r2SCAN meta-GGA run on MgTiPdIn (F-43m, #216), using the MgScPdIn cell parameters finished: density of states within about 0.2 eV of the Fermi level = 0.549 states/eV per atom, mean Fermi velocity = 3.867 10⁵ m/s, Drude plasma energy (mean over directions) = 3.869 eV, resistivity times mean free path, ρλ (mean over directions) = 14.89 10⁻¹⁶ Ω m²
HSE06 hybrid DFT run on ZrVSe2Te2 (P3m1, #156) finished: density of states within about 0.2 eV of the Fermi level = 0.272 states/eV per atom, spin polarisation near the Fermi level = 45.93 %, largest spin moment on one atom = 1.803 μB